formula; symmetry; system; theory; remark; result
Si₂Ge₃C; Imm2; at a pressure of 5 GPa; SevenNet-0 (machine-learned potential); doubtful: it relaxed to a cell whose proportions differ from the given one's by over 8%; lowest optical phonon at the zone centre (negative if imaginary) 95.78 cm⁻¹
rhodium bromide (RhBr₃); C2/m; -; r2SCAN+rVV10; -; lowest optical phonon at the zone centre (negative if imaginary) 77.97 cm⁻¹
BaZnAg₃ intermetallic; I4mm; -; PET-OMat-S (machine-learned potential); -; lowest optical phonon at the zone centre (negative if imaginary) 24.13 cm⁻¹
MgHg₆Se₅Te₂; R3m; -2.4% biaxial strain parallel to (0001); DFT (r2SCAN); -; lowest optical phonon at the zone centre (negative if imaginary) 12.71 cm⁻¹
Cd₃Hg₂S₄Te; Imm2; -; DFT (LDA); -; lowest optical phonon at the zone centre (negative if imaginary) 18.39 cm⁻¹
BiBr3; C2/m; -; rev-vdW-DF2; -; lowest optical phonon at the zone centre (negative if imaginary) 34.45 cm⁻¹
A15 V₃Au; -; +2.4% biaxial strain parallel to (001); hybrid DFT (HSE06); -; lowest optical phonon at the zone centre (negative if imaginary) 92.21 cm⁻¹
Cs₂Li₂SSe; P4mm; -; DFT (PBEsol); -; "lowest optical phonon at the zone centre (negative if imaginary) 57.53 cm⁻¹; mean electronic relative permittivity 4.491; long-wavelength refractive index (mean over directions) 2.119; birefringence (extraordinary less ordinary index) -0.065"
La₂Ru₂GeSi; P4mm; at a pressure of 4 GPa; PET-OMAD-S (machine-learned potential); -; lowest optical phonon at the zone centre (negative if imaginary) 84.62 cm⁻¹
δ-WN; -; shear strain of +0.75% between the [0001] and [11̄00] directions; PET-OMat-S (machine-learned potential); -; lowest optical phonon at the zone centre (negative if imaginary) 323.0 cm⁻¹
hafnium palladium platinum germanide (Hf₄PdPt₃Ge₄); P4̄3m; using the Ti₄PdPt₃Ge₄ cell parameters; PET-MAD-S 1.6 (machine-learned potential); -; lowest optical phonon at the zone centre (negative if imaginary) 95.10 cm⁻¹
yttrium indium selenide (YInSe₃); P3m1; -; rev-vdW-DF2; -; lowest optical phonon at the zone centre (negative if imaginary) 28.62 cm⁻¹
cobalt zinc germanide (Co₂ZnGe₂); P3̄m1; -; DFT (PBEsol); -; "lowest optical phonon at the zone centre (negative if imaginary) 135.7 cm⁻¹; resistivity from phonons at 300 K (in the basal plane) 15.12 μΩ cm; resistivity from phonons at 300 K (along c) 27.90 μΩ cm; electron-phonon coupling constant λ 0.332; electrons' mean free path at 300 K 6.905 nm"
tantalum tungsten boride (TaW₂B₆); R3̄m; uniaxial [112̄0] strain of -1.5%; HISS; -; lowest optical phonon at the zone centre (negative if imaginary) 102.2 cm⁻¹
RbPBr₆; C2/m; -; DFT (r2SCAN); -; lowest optical phonon at the zone centre (negative if imaginary) 22.80 cm⁻¹
nickel boride (Ni₃B); R3̄c; using the Ni₃C cell parameters; DFT (r2SCAN); -; lowest optical phonon at the zone centre (negative if imaginary) 60.90 cm⁻¹
zincblende BeS; -; +2% biaxial strain parallel to (110); WC; -; lowest optical phonon at the zone centre (negative if imaginary) 535.7 cm⁻¹
In2Ga3AlP6; P-4m2; -; DFT (PBEsol); -; lowest optical phonon at the zone centre (negative if imaginary) 54.08 cm⁻¹
ordered Sn₀.₃Si₀.₇; I4̄m2; -; DFT (PBEsol); -; lowest optical phonon at the zone centre (negative if imaginary) 29.60 cm⁻¹
MgPt₂Ni intermetallic; Cmmm; shear strain of +6.75% between the [010] and [100] directions; MACE-MPA-0 (machine-learned potential); -; lowest optical phonon at the zone centre (negative if imaginary) 57.76 cm⁻¹
Li2MgZnBi2; P-4m2; -; hybrid DFT (HSE06); -; lowest optical phonon at the zone centre (negative if imaginary) 44.51 cm⁻¹
In₄GaAsBi₄; Imm2; -; PET-OMat-S (machine-learned potential); "metallic, and in good metals electrons carry most of the heat; the lattice part leaves out scattering by electrons, so may be too high"; "lowest optical phonon at the zone centre (negative if imaginary) 14.28 cm⁻¹; mean lattice thermal conductivity at 300 K 2.827 W/(m K); mean lattice thermal conductivity at 300 K with a single isotope of each element 2.830 W/(m K)"
CdZnGeO₄; Imma; -; DFT (r2SCAN); -; "lowest optical phonon at the zone centre (negative if imaginary) 63.25 cm⁻¹; mean lattice thermal conductivity at 300 K 3.555 W/(m K); mean lattice thermal conductivity at 300 K with a single isotope of each element 3.577 W/(m K)"
MoP2; Cmc21; -; PET-MAD-S 1.6 (machine-learned potential); -; lowest optical phonon at the zone centre (negative if imaginary) 198.6 cm⁻¹